Calculated properties

N_B in free-standing monolayer h-BN
functional: r2SCAN+rVV10+SOC
remark: the conduction band edge is a weakly bound state; such values missed their lab check
transition level below conduction band (+1/0): 4.43 eV
transition level below conduction band (0/-1): 0.20 eV

Ir(111), with a quarter layer of O in fcc hollows (2×2), Si atom (bonded to 3 N and H) of intact adsorbed SiH(NMe2)3, coverage 0.98 per nm²
functional: r2SCAN ΔSCF on r2SCAN+rVV10 geometries
remark: not checked against measurements; at best metastable, as a reacted form is lower
core-level Si 2p3/2 binding-energy shift (relative to Si bonded to H and 3 N in gaseous SiH(NMe2)3, after adding the adsorbate-free surface's work function): 0.52 eV
initial-state part of the Si 2p3/2 shift (relative to Si bonded to H and 3 N in gaseous SiH(NMe2)3, after adding the adsorbate-free surface's work function): 2.60 eV
final-state (screening) part of the Si 2p3/2 shift (relative to Si bonded to H and 3 N in gaseous SiH(NMe2)3, after adding the adsorbate-free surface's work function): -2.08 eV

transition state of the gas-phase reaction HN(CH3)2 + Si(OCH3)(OSiH3)3 → CH3OH + Si(OSiH3)3(N(CH3)2), singlet path, step 1 of 2; second reactant: a molecular model of a methoxy group; surface modeled: silica
functional: ωB97X-D3(BJ)
Si-N distance (bond that the reaction forms): 1.88 Å
Si-N Mayer bond order (bond that the reaction forms): 0.79

wurtzite GaN with O on 12.5% of the anion sites and compensating vacancies on 4.17% of the cation sites, stress-free, Ga46N42O6 cell
functional: LDA
remark: not checked against measurements
lattice constant a: 3.152 Å
lattice constant c: 5.132 Å

tin-doped tetragonal-phase HfO2 (P42/nmc), doping level 6.25% of cation sites, 0% biaxial strain relative to the polar phase's (111) plane, lowest-energy orientation for this phase, one Hf30Sn2O64 SQS cell
functional: r2SCAN+rVV10
remark: the tetragonal cell is distorted, and is tetragonal only on average
effective coordination number of Sn: 5.7
mean bond length of Sn: 2.059 Å
effective coordination number of Hf: 6.4
mean bond length of Hf: 2.126 Å
effective coordination number of O: 3.2
mean bond length of O: 2.123 Å

Au on Ta's site in amorphous TaC, mean over sites
functional: PBEsol on r2SCAN geometries
remark: not checked against measurements; a learned potential made the glass; some hops end in hardly any well; some hops differ from the host atom's; other atoms move most in some hops; some hops don't start from their lowest state; only 2 sites gave a value; sites were chosen for an easy hop of the host's atom
activation energy of the vacancy hop relative to Ta's own (barrier difference less binding): -1.94 eV

YRu2Ge2 in I4/mmm, No. 139, r²SCAN geometry
functional: r2SCAN+SOC + Boltzmann transport with a constant mean free path
remark: the same calculation in r2SCAN missed its lab check
ordinary weak-field Hall coefficient at 295 K (negative if electron-like) (field along a): 2.74 ×10⁻¹⁰ m³/C
ordinary weak-field Hall coefficient at 295 K (negative if electron-like) (field along c): 0.510 ×10⁻¹⁰ m³/C
ordinary weak-field Hall coefficient at 295 K (negative if electron-like) (averaged over directions): 2.00 ×10⁻¹⁰ m³/C

clean molybdenum (110) surface, reaction Mo(PhEt)2 → C16H19Mo* + H* (by C-H scission; Mo(PhEt)2 = bis(ethylbenzene)molybdenum) at a full inhibitor layer of pyridine (bound by pyridine → C5H4N* + ½ H2; 4.6 per nm²), 1.54 nm² supercell
functional: rev-vdW-DF2//r2SCAN+rVV10
remark: not checked against measurements
activation barrier (from the adsorbed state): 2.01 eV

Ca:HfO2 in the antipolar Pbca phase, 3.12 cation% Ca, with compensating V_O on 1.56% of O sites, +3% biaxial strain relative to the polar phase's (111) plane, lowest-energy orientation for this phase, one Hf31CaO63 SQS cell
functional: r2SCAN+rVV10
effective coordination number of Ca: 6.2
mean bond length of Ca: 2.355 Å
effective coordination number of Hf: 6.6
mean bond length of Hf: 2.146 Å
effective coordination number of O: 3.4
mean bond length of O: 2.148 Å

amorphous form of InGaZnO4, Zn atom (bonded to 5 O; 3.02 Å from the defect) at an O vacancy (charge 0; the missing O was bonded to 3 In and 1 Zn; nearest metals Zn at 1.6 Å, In at 2.0 Å, In at 2.3 Å, In at 2.5 Å and Zn at 3.0 Å)
functional: r²SCAN
remark: not checked against measurements; a learned potential made the glass; with the core hole its sign may differ
initial-state Zn 1s binding-energy shift (relative to its element's mean in the defect-free film): 0.06 eV
initial-state Zn 1s binding-energy shift (relative to the same atom without the defect): 0.04 eV

bcc Mo(110) / 4 atomic planes of bcc Ta(110) / bcc W(110) junction, from bottom to top, strain no more than 2.7%, close-packed rows aligned
functional: RPBE
remark: the same calculation in r2SCAN missed its lab check; an idealized interface
work of adhesion (between the lower Mo and the Ta): 5.24 J/m²
work of adhesion (between the Ta and the upper W): 5.65 J/m²

Ti-doped monoclinic HfO2 (P21/c) with 12.5% of cation sites substituted, +2% biaxial strain relative to the polar phase's (111) plane, lowest-energy orientation for this phase, one Hf28Ti4O64 SQS cell
functional: r²SCAN
remark: not checked against measurements
mean static permittivity (at fixed strain): 21.9
static permittivity normal to the film (at fixed strain, with its long axis at about 55° to the film's normal, its twofold axis at about 55° to the film's normal and the normal within its obtuse angle): 23.5
mean optical permittivity: 4.96
lowest principal static permittivity (at fixed strain): 16.6
middle principal static permittivity (at fixed strain): 24.1
highest principal static permittivity (at fixed strain): 25.0